Crystal & Functional & Density [g/cc] & Energy above the convex hull of competing phases [meV/atom] & Cohesive energy [eV/atom] & observed \\
\hline
P-AuBr & r²SCAN+rVV10 & 8.45 & 8 & 2.75 & AuBr (phase not stated): cohesive energy = 494 kJ/mol (heats of formation); AuBr (tetragonal): density = 8.2 g/cm³ (298 K) \\